{"compound": "CoGa2Cl8", "space_group": "C2/c", "method": "r2SCAN+U+rVV10", "largest spin moment within a sphere [μB]": 2.68}
{"compound": "Pt2Mg4LaCa", "space_group": "Amm2", "method": "r2SCAN", "mean Bader charge (Ca) [e]": 1.33, "mean Bader charge (La) [e]": 1.22, "mean Bader charge (Mg) [e]": 1.05, "mean Bader charge (Pt) [e]": -3.38}